Computed values

ordered YTe0.5S0.5 (R-3m) | MS0 | density of states within about 0.2 eV of the Fermi level 0.320 states/eV per atom | mean Fermi velocity 3.774 10⁵ m/s
Co2NiGe2 (R3m), at 12 GPa | r2SCAN-L | density of states within about 0.2 eV of the Fermi level 0.487 states/eV per atom
PtMoNbTi (F-43m), in the TiNbMoCo lattice | DFT (r2SCAN) | density of states within about 0.2 eV of the Fermi level 0.813 states/eV per atom | mean Fermi velocity 3.781 10⁵ m/s
Ti (P6/mmm), [1-100] axis strained uniaxially by +1.2% | rSCAN (remark: doubtful: the average over energy may be far from the value at the Fermi level itself, and can even change the other way) | density of states within about 0.2 eV of the Fermi level 0.837 states/eV per atom